a mean-field microkinetic model on rev-vdW-DF2 (worse than guessing on published processes) predicts that thermally activated (plasma-free) ALD of TiN on TiN(100) exposing both N and Ti, half-cycles in the order Ti(C₆H₆)₂, (CH₃)₂NNH₂ (doses: 10 Pa for 2 s then 100 Pa for 10 s, with 5 s purges) (remark: this model missed its lab check; the model lacks some of a nitride's states, so a lack of growth may be false; growth from the precursor alone may be false; the model has no sink for the precursor's carbon, so any that stays limits growth; self-limited growth) has a net N growth per cycle at 400 °C of 0.60 atoms/nm² and a net Ti growth per cycle at 400 °C of 0.60 atoms/nm².

a mean-field microkinetic model on optB88-vdW//rev-vdW-DF2 (worse than guessing on published processes) gives thermal ALD of TaN on N-terminated ε-TaN(10-11) from Ta(CH3)3Cl2, then (CH3)3CNH2 (doses: 10 Pa for 2 s then 100 Pa for 10 s, with 5 s purges) (remark: this model missed its lab check; the model lacks some of a nitride's states, so a lack of growth may be false; growth from the precursor alone may be false; the model has no sink for the precursor's carbon, so any that stays limits growth; no growth of TaN, with solid C favoured; that may be false, as this functional puts deposition too far uphill) a net N growth per cycle at 400 °C of 0.00 atoms/nm² and a net Ta growth per cycle at 400 °C of 0.00 atoms/nm².